Computed values

H-decorated O vacancy near the Al<sub>2</sub>O<sub>3</sub> interface on the As-terminated In<sub>0.5</sub>Ga<sub>0.5</sub>As(001) surface, located 1.0 Å into the amorphous Al<sub>2</sub>O<sub>3</sub> film from interface 1, the upper As-terminated (001) In<sub>0.5</sub>Ga<sub>0.5</sub>As surface / TASK (remark: one site in one model; a metastable level in HSE06; the same calculation in HSE06 missed its lab check) / E(0/-1) − E<sub>V</sub>, with E<sub>V</sub> of In<sub>0.5</sub>Ga<sub>0.5</sub>As 0.30 eV